crystal; case; theory; remark; result
a free-standing (010) film of 4 cation layers cut from monoclinic (P21/c) Hf0.5Zr0.5O2; Hf and Zr in alternate planes, bare; r2SCAN+rVV10; "not checked against measurements; the film left that phase as it relaxed, and what it became depends on the search"; "layer-averaged cation Bader charge (cation layer 1 from the surface, mean of top and bottom) 2.62 e; layer-averaged cation Bader charge (cation layer 2 from the surface, mean of top and bottom) 2.65 e"
freestanding HfO2 membrane with (001) faces and 12 cation layers, derived from the tetragonal P42/nmc polymorph; hkl relative to a 3.6 Å × 3.6 Å × 5.2 Å cell, unpassivated; r2SCAN+rVV10; not checked against measurements; "layer-averaged cation Bader charge (cation layer 1 from the surface, mean of top and bottom) 2.58 e; layer-averaged cation Bader charge (cation layer 2 from the surface, mean of top and bottom) 2.65 e; layer-averaged cation Bader charge (cation layer 3 from the surface, mean of top and bottom) 2.66 e; layer-averaged cation Bader charge (cation layer 4 from the surface, mean of top and bottom) 2.67 e; layer-averaged cation Bader charge (cation layer 5 from the surface, mean of top and bottom) 2.67 e; layer-averaged cation Bader charge (cation layer 6 from the surface, mean of top and bottom) 2.67 e"
a free-standing (011) film of 8 cation layers cut from monoclinic (P21/c) ZrO2; at +1.5% biaxial strain, bare; r2SCAN+rVV10; not checked against measurements; "layer-averaged cation Bader charge (cation layer 1 from the surface, mean of top and bottom) 2.60 e; layer-averaged cation Bader charge (cation layer 2 from the surface, mean of top and bottom) 2.66 e; layer-averaged cation Bader charge (cation layer 3 from the surface, mean of top and bottom) 2.68 e; layer-averaged cation Bader charge (cation layer 4 from the surface, mean of top and bottom) 2.68 e"